Computed values

| formula | system | method | remark | result |
|---|---|---|---|---|
| amorphous SiO2 with 4.1 OH per nm² | tris(dimethylamino)silane adsorbed, 1.45 nm² cell | transition-state theory on HSE06-D3(BJ)//r2SCAN+rVV10 | not checked against measurements; one patch of a glass that a learned potential made; the slab has a lower form | Arrhenius E$_{des}$ for intact molecular desorption at 250 °C 1.23 eV; log10 of the first-order rate constant for molecular desorption in s⁻¹ at 150 °C 5.2; log10 of the first-order rate constant for molecular desorption in s⁻¹ at 250 °C 8.0; log10 of the first-order rate constant for molecular desorption in s⁻¹ at 350 °C 9.9; log10 of the first-order rate constant for molecular desorption in s⁻¹ at 450 °C 11.2 |
| amorphous Si3N4 with 4.3 NH2 and 4.3 NH per nm² | tetrakis(dimethylamido)molybdenum adsorbed on a full inhibitor layer of acetylacetone (enol) (bound by Hacac + NH2* → C5H7O2* + NH3; 3.4 per nm²), 1.16 nm² cell | transition-state theory on optB88-vdW//r2SCAN+rVV10 | not checked against measurements; one patch of a glass that a learned potential made; the slab has a lower form; with estimated vibrations | Arrhenius E$_{des}$ for intact molecular desorption at 250 °C 1.13 eV; log10 of the first-order rate constant for molecular desorption in s⁻¹ at 150 °C 6.3; log10 of the first-order rate constant for molecular desorption in s⁻¹ at 250 °C 8.9; log10 of the first-order rate constant for molecular desorption in s⁻¹ at 350 °C 10.6 |
| pristine W(110) | MoOCl4 adsorbed on a full inhibitor layer of (dimethylamino)trimethylsilane (bound by SiMe3(NMe2) → SiC5H14N* + ½ H2; 2.0 per nm²), less one molecule per cell,, 1.48 nm² supercell | transition-state theory on r2SCAN+rVV10 | not checked against measurements; with estimated vibrations | Arrhenius E$_{des}$ for intact molecular desorption at 400 °C 5.99 eV; log10(ν$_{des}$ / s⁻¹) for desorption of the intact molecule at 400 °C 18.0; log10 of the first-order rate constant for molecular desorption in s⁻¹ at 250 °C -39.7; log10 of the first-order rate constant for molecular desorption in s⁻¹ at 400 °C -26.8; log10 of the first-order rate constant for molecular desorption in s⁻¹ at 550 °C -18.7 |
| OH-terminated amorphous Al$_{2}$O$_{3}$ (7.2 OH nm⁻²) | trimethylindium adsorbed, 1.11 nm² supercell | transition-state theory on r2SCAN+rVV10 | not checked against measurements; includes a surface proton's move; one patch of a glass that a learned potential made; the slab has a lower form | Arrhenius E$_{des}$ for intact molecular desorption at 250 °C 1.20 eV; log10(ν$_{des}$ / s⁻¹) for desorption of the intact molecule at 250 °C 18.0; log10 of the first-order rate constant for molecular desorption in s⁻¹ at 150 °C 3.6; log10 of the first-order rate constant for molecular desorption in s⁻¹ at 250 °C 6.4; log10 of the first-order rate constant for molecular desorption in s⁻¹ at 350 °C 8.3; log10 of the first-order rate constant for molecular desorption in s⁻¹ at 450 °C 9.6 |
| amorphous Ta2O5 substrate (OH coverage 4.7 nm⁻²) on which Mo(CO)6 has reacted to give surface-bound Mo(CO)5 and free CO | H2 adsorbed, 1.27 nm² of surface per supercell | transition-state theory on r2SCAN+rVV10 | not checked against measurements; one patch of a glass that a learned potential made; the slab has a lower form | Arrhenius E$_{des}$ for intact molecular desorption at 250 °C 0.03 eV; log10(ν$_{des}$ / s⁻¹) for desorption of the intact molecule at 250 °C 12.7; log10 of the first-order rate constant for molecular desorption in s⁻¹ at 150 °C 12.3; log10 of the first-order rate constant for molecular desorption in s⁻¹ at 250 °C 12.4; log10 of the first-order rate constant for molecular desorption in s⁻¹ at 350 °C 12.4; log10 of the first-order rate constant for molecular desorption in s⁻¹ at 450 °C 12.4 |
| pristine Ru(0001) | HfCl4 adsorbed on a full inhibitor layer of butanal (bound by butanal → C4H7O* + ½ H2; 3.8 per nm²), less one molecule per cell,, 1.57 nm² supercell | transition-state theory on optB88-vdW//r2SCAN+rVV10 | not checked against measurements; the inhibitors move aside, over an unknown barrier; with estimated vibrations | Arrhenius E$_{des}$ for intact molecular desorption at 250 °C 2.03 eV; log10 of the first-order rate constant for molecular desorption in s⁻¹ at 150 °C -6.6; log10 of the first-order rate constant for molecular desorption in s⁻¹ at 250 °C -1.9; log10 of the first-order rate constant for molecular desorption in s⁻¹ at 350 °C 1.2 |
| pristine (100) surface of TiN | HfCl4 adsorbed on a full inhibitor layer of pyridine (bound by pyridine → C5H4N* + ½ H2; 4.5 per nm²), less one molecule per cell,, 1.78 nm² supercell | transition-state theory on optB88-vdW//r2SCAN+rVV10 | not checked against measurements; with estimated vibrations | Arrhenius E$_{des}$ for intact molecular desorption at 250 °C 0.92 eV; log10 of the first-order rate constant for molecular desorption in s⁻¹ at 150 °C 7.0; log10 of the first-order rate constant for molecular desorption in s⁻¹ at 250 °C 9.1; log10 of the first-order rate constant for molecular desorption in s⁻¹ at 350 °C 10.6 |
| hydroxylated monoclinic ZrO2(-111), with 4.5 bridging OH per nm² | MoCl5 adsorbed on a full inhibitor layer of butanethiol (bound by BuSH + OH* → C4H9S* + H2O; 3.0 per nm²), less one molecule per cell,, 1.33 nm² cell | transition-state theory on HSE06-D3(BJ)//r2SCAN+rVV10 | not checked against measurements; with estimated vibrations | Arrhenius E$_{des}$ for intact molecular desorption at 400 °C 2.45 eV; log10 of the first-order rate constant for molecular desorption in s⁻¹ at 250 °C -5.9; log10 of the first-order rate constant for molecular desorption in s⁻¹ at 400 °C -0.6; log10 of the first-order rate constant for molecular desorption in s⁻¹ at 550 °C 2.7 |
| OH-terminated amorphous HfO$_{2}$ (6.7 OH nm⁻²) | tetrakis(dimethylamido)hafnium adsorbed on a full inhibitor layer of benzenethiol (bound by PhSH + OH* → C6H5S* + H2O; 4.2 per nm²), 1.19 nm² supercell | transition-state theory on ωB97M-V//r2SCAN+rVV10 | not checked against measurements; one patch of a glass that a learned potential made; with estimated vibrations | Arrhenius E$_{des}$ for intact molecular desorption at 250 °C 0.72 eV; log10 of the first-order rate constant for molecular desorption in s⁻¹ at 150 °C 10.5; log10 of the first-order rate constant for molecular desorption in s⁻¹ at 250 °C 12.2 |
| Si(100)-p(2×2) (bare surface, buckled dimers) | methylsilane adsorbed, 1.18 nm² supercell | transition-state theory on optB88-vdW//r2SCAN+rVV10 | not checked against measurements | Arrhenius E$_{des}$ for intact molecular desorption at 250 °C 0.52 eV; log10 of the first-order rate constant for molecular desorption in s⁻¹ at 150 °C 9.4; log10 of the first-order rate constant for molecular desorption in s⁻¹ at 250 °C 10.6; log10 of the first-order rate constant for molecular desorption in s⁻¹ at 350 °C 11.4; log10 of the first-order rate constant for molecular desorption in s⁻¹ at 450 °C 12.0 |
| OH-terminated amorphous TiO$_{2}$ (4.1 OH nm⁻²) | butanethiol adsorbed, 1.46 nm² supercell | transition-state theory on r2SCAN+rVV10 | not checked against measurements; one patch of a glass that a learned potential made | Arrhenius E$_{des}$ for intact molecular desorption at 250 °C 1.00 eV; log10(ν$_{des}$ / s⁻¹) for desorption of the intact molecule at 250 °C 17.6; log10 of the first-order rate constant for molecular desorption in s⁻¹ at 150 °C 5.7; log10 of the first-order rate constant for molecular desorption in s⁻¹ at 250 °C 8.0; log10 of the first-order rate constant for molecular desorption in s⁻¹ at 350 °C 9.5; log10 of the first-order rate constant for molecular desorption in s⁻¹ at 450 °C 10.6 |
| amorphous WO$_{3}$ with 4.1 OH/nm² (model of the native oxide on W) | bis(ethylcyclopentadienyl)ruthenium adsorbed on a full inhibitor layer of butylphosphonic acid (bound by BuPO3H2 + OH* → PC4H10O3* + H2O; 1.4 per nm²), 1.46 nm² supercell | transition-state theory on HSE06-D3(BJ)//r2SCAN+rVV10 | not checked against measurements; its electronic state is in doubt; one patch of a glass that a learned potential made; with estimated vibrations | Arrhenius E$_{des}$ for intact molecular desorption at 250 °C 1.03 eV; log10 of the first-order rate constant for molecular desorption in s⁻¹ at 150 °C 5.9; log10 of the first-order rate constant for molecular desorption in s⁻¹ at 250 °C 8.3; log10 of the first-order rate constant for molecular desorption in s⁻¹ at 350 °C 9.9 |